{"compound": "Mg2PdIn", "space_group": "P4/mmm", "method": "r2SCAN", "PDOS(EF) of palladium 4d orbitals per eV per atom of Pd": 0.094, "PDOS(EF) of indium 5s orbitals per eV per atom of In": 0.087, "PDOS(EF) of indium 5p orbitals per eV per atom of In": 0.41}
{"compound": "monoclinic CeLaSe4Tl2", "space_group": "P2/m, #10", "method": "r2SCAN+rVV10", "mean Tl Bader volume [Å3]": 32.0, "mean La Bader volume [Å3]": 22.2, "mean Ce Bader volume [Å3]": 21.6, "mean Se Bader volume [Å3]": 35.7}
{"compound": "orthorhombic Co2NiPd6", "space_group": "Fmmm, #69", "method": "r2SCAN", "d ln μ/d ln V of the magnetic moment μ": -0.10, "bulk modulus (K) [GPa]": 177}
{"compound": "tetragonal GeRhZn", "space_group": "I4/mmm, #139", "method": "r2SCAN", "N(EF) [per eV per atom]": 0.40}
{"compound": "tetragonal Mg3PdSc4", "space_group": "P4/mmm, #123", "method": "r2SCAN", "maximum local spin magnetic moment μ_spin within a sphere [Bohr magnetons]": 0.26}
{"compound": "monoclinic Al2As4Eu3", "space_group": "C2/c, #15", "method": "r2SCAN+rVV10", "plasma energy [eV]": 0.24, "r.m.s. Fermi speed [×10⁵ m/s]": 1.46, "lowest plasma frequency ωp [eV]": 0.18, "highest plasma frequency ωp in any direction [eV]": 0.28, "transport spin polarization [%]": 100}
{"compound": "Zr5Ru3", "space_group": "P4/mmm", "method": "r2SCAN", "ρλ product along the least favorable axis [×10⁻¹⁶ Ω m²]": 50.9}
{"compound": "breyite (monocalcium silicate)", "method": "r2SCAN", "energy separation between the two highest valence bands [eV]": 0.10}